Simulation summary

r2SCAN+rVV10 predicts that the band of the twist of CH2 bonded to C and Si (mixed with the rock of CH3 bonded to C; the lower in wavenumber of 2 such; one mode per cell) at the reacting site after the step Si-H* + Si(nPr)Cl3 → Si-Si(nPr)Cl2* + HCl on H–Si(100)(2×1) with one Si–H bond per dimer atom (1.2 nm² cell) (remark: the product may have lower forms) has a harmonic wavenumber of 1001 cm-1 and a harmonic wavenumber with D in place of H of 733 cm-1.
rev-vdW-DF2 predicts that the band of the umbrella of CH3 bonded to O (mixed with the antisymmetric deformation of CH3 bonded to C; one mode per cell) at the reacting site after the step O-H* + Hf(MeCp)2Me(OMe) → O-Hf(MeCp)2(OMe)* + CH4 on α-cristobalite SiO2(101) with 4.9 single silanols per nm² (1.6 nm² cell) (remark: such values missed their lab check in r2SCAN+rVV10; the product may have lower forms) has a harmonic wavenumber of 1426 cm-1.